Calculated properties

A neutral Ta-on-Co antisite defect (Ta<sub>Co</sub>) in ordered Ta<sub>0.5</sub>Nb<sub>0.5</sub>Co<sub>2</sub> (F-43m) (supercell of 24 atoms) was studied in GGA-PBE, where its average outward breathing displacement of the defect's nearest neighbours equals 0.038 Å and its maximum host-atom displacement equals 0.114 Å.
Within GGA-PBE, a neutral missing Ca atom (v<sub>Ca</sub>) (next to 2 C, 6 Ca and 12 Si) in Ca<sub>2</sub>Si<sub>3</sub>C (R32) (supercell of 24 atoms) is found to have an average outward breathing displacement of the defect's nearest neighbours of 0.005 Å and a maximum host-atom displacement of 0.231 Å.
Within r²SCAN, a neutral missing Pt atom (v<sub>Pt</sub>) in α-TiPt (supercell of 32 atoms) is found to have an average outward breathing displacement of the defect's nearest neighbours of -0.030 Å and a maximum host-atom displacement of 0.124 Å.
A neutral missing Te atom (v<sub>Te</sub>) in wurtzite cadmium(II) telluride (supercell of 36 atoms) was studied in GGA-PBEsol, where its average outward breathing displacement of the defect's nearest neighbours equals -0.375 Å and its maximum host-atom displacement equals 1.168 Å.
A neutral missing Mo atom (v<sub>Mo</sub>) (site 3 of 4) in Mo<sub>4</sub>S<sub>4</sub>Se<sub>3</sub>Te (P3m1) (supercell of 36 atoms) was studied in PBE+D3(BJ), where its average outward breathing displacement of the defect's nearest neighbours equals 0.020 Å and its maximum host-atom displacement equals 0.184 Å.
Within GGA-PBE, a neutral Al-on-B antisite defect (Al<sub>B</sub>) (site 1 of 2) in TaAlB<sub>4</sub> (Pmmm) (supercell of 24 atoms) is found to have an average outward breathing displacement of the defect's nearest neighbours of 0.191 Å and a maximum host-atom displacement of 0.239 Å.
Within r²SCAN, a neutral missing S atom (v<sub>S</sub>) in 2H-zinc monosulfide (supercell of 36 atoms) is found to have an average outward breathing displacement of the defect's nearest neighbours of -0.256 Å and a maximum host-atom displacement of 0.547 Å.
Within GGA-PBEsol, a neutral missing Ti atom (v<sub>Ti</sub>) (site 1 of 3) in HfTi<sub>5</sub>N<sub>6</sub> (P-3m1) (supercell of 48 atoms) is found to have an average outward breathing displacement of the defect's nearest neighbours of 0.069 Å and a maximum host-atom displacement of 0.088 Å.
Within rev-vdW-DF2, a neutral Se vacancy in SnZnSSe (R3m) (28-atom cell) is found to have an average outward breathing displacement of the defect's nearest neighbours of -0.243 Å and a maximum host-atom displacement of 0.288 Å.
A neutral As-on-In antisite defect (As<sub>In</sub>) in ordered In<sub>0.75</sub>Ga<sub>0.25</sub>As (P-43m) (supercell of 32 atoms) was studied in GGA-PBE, where its average outward breathing displacement of the defect's nearest neighbours equals -0.026 Å and its maximum host-atom displacement equals 0.034 Å.
Within GGA-PBEsol, a neutral missing Te atom (v<sub>Te</sub>) in K<sub>4</sub>SnTe<sub>4</sub> (P-43m) (supercell of 36 atoms) is found to have an average outward breathing displacement of the defect's nearest neighbours of -0.201 Å and a maximum host-atom displacement of 0.287 Å.
A neutral P-on-As antisite defect (P<sub>As</sub>) (next to 4 In) in In<sub>4</sub>GaP<sub>3</sub>As<sub>2</sub> (Cm) (supercell of 30 atoms) was studied in GGA-PBEsol, where its average outward breathing displacement of the defect's nearest neighbours equals -0.065 Å and its maximum host-atom displacement equals 0.081 Å.